Computed values

PBEsol+D3(BJ) run on AsP3Te6 (Cm) (remark: doubtful: it includes the strain energy of another functional's geometry) finished: energy of mixing from As2Te3 and P2Te3 in the R-3m structure = 21.83 meV/atom